Crystal  Space group  Functional  Lowest q = 0 optical phonon frequency ν_opt (minus sign if imaginary) [cm-1]  Direction-averaged lattice contribution to the thermal conductivity at 300 K [W/mK]  Lattice thermal conductivity perpendicular to the c axis at 300 K [W/mK]  Lattice thermal conductivity κL along c at 300 K [W/mK]  κl,avg (300 K, no isotope scattering) [W/mK]
B2AsBi  #115  PBEsol  126.3  141.5  170.9  82.89  145.6